First-principles data

r2SCAN gives InAsO$_4$ (P2$_1$/c) a ΔE$_f$ of -1.5 eV/atom. Experiment gives InAsO4 (phase not stated) a formation enthalpy of -233.8 kcal/mol (298 K).
r2SCAN predicts that Y$_2$Fe$_5$Ni$_3$B$_2$ (P6mm) has a largest atomic magnetic moment of 2.93 Bohr magnetons, a magnetic polarization J of 0.00 T, a Fermi-level spin polarization magnitude of 0.00 % and a ferromagnetic stabilization energy relative to the lowest competing magnetic order of -12 meV per magnetic atom.
Boltzmann equation in r2SCAN predicts that GeMoO4 (I41md) (remark: without scattering by electrons or spins) has a ratio of largest to smallest principal lattice thermal conductivity at 300 K from the phonon Boltzmann equation at the r²SCAN level of 1.70, a smallest principal value of the lattice thermal conductivity tensor at 300 K calculated with the r²SCAN functional of 18.44 W m-1 K-1 and an orientation-averaged phonon thermal conductivity at 300 K from r²SCAN Boltzmann transport calculations of 22.74 W m-1 K-1.
r2SCAN gives U$_2$Co$_3$Si (P6$_3$/mmc) a hyperbolic bandwidth of 0.00 eV, a metric chroma (C*) of 3, a color coordinate L* of 82, a colour coordinate a* of 1, a color coordinate b* of 3 and a lowest principal plasma energy of 2.29 eV.
an optimally tuned hybrid (PBE-based, with a spin-orbit correction) gives BiCdO$_2$Cl (P2$_1$/m) a computed band gap indirectness (E$_{dir}$ − E$_g$) from the optimally tuned hybrid of 0.14 eV.
r2SCAN gives CaCd(CO3)2 (R-3) a bulk modulus B$_0$ of 94 GPa.
PBEsol predicts that HfTi$_2$ (P6/mmm) has a resistivity of a square wire of width 8 nm at 300 K of 54.4 μΩ cm.
r2SCAN gives Ti$_6$CSe$_2$ (C2/m) a net magnetic moment μ of 0.0 μB/atom.